| crystal | space group | system | theory | largest O–ligand distance in the first coordination shell [Å] | strain averaged over the two transverse directions [%] |
|---|---|---|---|---|---|
| Al1 O4 W1 | Cmmm | uniaxial strain ∥ [001]: -1.5% | DFT-r2SCAN | 2.000 | 0.402 |